Simulation summary

We ran DFT (r2SCAN) on NiGe2 in Cmce, orthorhombic and found that its pressure coefficient dω/dp of the highest optical phonon is 4.5 cm-1/GPa, its Grüneisen parameter of the highest-frequency mode is 2.11, its minimum mode Grüneisen parameter γ_min (ω ≥ 50 cm-1) is 1.3 and its K is 123 GPa.

We ran r²SCAN+rVV10 on BaIBr in Pnma (at 300 K) and found that its phonon frequency at which cumulative κ_lat reaches 50% of the total is 38 cm⁻¹ and its phonon frequency at which cumulative κ_lat reaches 90% of the total is 81 cm⁻¹.

When BaAg2MgV2O8 in P-3, trigonal is calculated with DFT (r2SCAN) (remark: without LO-TO splitting), the top zone-centre optical mode is 877 cm⁻¹.

When MgAl2O4 in P3m1 is calculated with DFT (r2SCAN), the 298 K rms displacement ⟨u_c²⟩^(1/2) of magnesium atoms is 0.063 Å, the rms displacement of Mg perpendicular to c at 298 K is 0.064 Å, the 298 K rms displacement ⟨u_c²⟩^(1/2) of aluminum atoms is 0.058 Å, the rms displacement of Al perpendicular to c at 298 K is 0.057 Å, the 298 K rms displacement ⟨u_c²⟩^(1/2) of oxygen atoms is 0.062 Å and the rms displacement of O perpendicular to c at 298 K is 0.062 Å.

When Ho2RhSi3 in P63/mmc, hexagonal is calculated with DFT (r2SCAN), the highest phonon energy ħω_max is 58 meV.

We ran hybrid DFT (HSE06) on TiPN3 in C2/c, monoclinic and found that its high-frequency dielectric constant is 8.03, its refr. index is 2.83, its Δn is 0.306, its R (below E_g) is 0.229 and its α_e is 8.22 Å³ per formula unit.

When In(SeO3)F in P21/m, monoclinic is calculated with DFT (r2SCAN), the strongest IR peak position is 636 cm⁻¹, the intensity of the strongest infrared line is 902 km/mol, the total IR intensity is 2971 km/mol and the ω_LO,max is 879 cm⁻¹.

When K2NaGaP2 in Ibam, orthorhombic is calculated with r²SCAN and r²SCAN+rVV10, the low-frequency dielectric constant is 10.8.

We ran hybrid DFT (HSE06) on tetragonal double perovskite Sr2FeNbO6 and found that its high-frequency dielectric constant is 4.76, its refr. index is 2.18, its Δn is 0.007, its R (below E_g) is 0.138 and its α_e is 16.6 Å³ per formula unit.

We ran DFT (r2SCAN) on LiBa2ReN4 in P21/m, monoclinic (300 K) and found that its phonon frequency at 50% of cumulative κ_lat (grain size 100 nm) is 56 cm⁻¹ and its phonon frequency at 90% of cumulative κ_lat (grain size 100 nm) is 350 cm⁻¹.

We ran r²SCAN+rVV10 on orthorhombic SiS2 in Ibam, orthorhombic and found that its largest phonon frequency in the Brillouin zone is 637 cm⁻¹, its average phonon frequency is 304 cm⁻¹, its Debye temperature from the mean phonon frequency is 583 K, its largest phonon band gap is 27 cm⁻¹, its zero-point vibrational energy (ZPVE) is 56.5 meV/atom and its isochoric specific heat capacity (298 K) is 0.655 J g⁻¹ K⁻¹.

When holes in Ca4Bi2Te in I-42d is calculated with r²SCAN + spin-orbit coupling (remark: The undoped crystal's own electrons and holes change the coefficient by 10 μV/K or more up to 10¹⁸ per cm³ at 900 K, and the second set's often at heavier doping and lower temperature too. Those values hang on the gap, and on giving electrons and holes the same relaxation time. r2SCAN usually makes a gap too narrow. HSE06 gives these bands a gap of 1.19 eV), the peak relaxation-time-normalized power factor at 300 K with S at least 100 μV K⁻¹ in absolute value is 2.8 ×10¹⁰ W/(m K² s).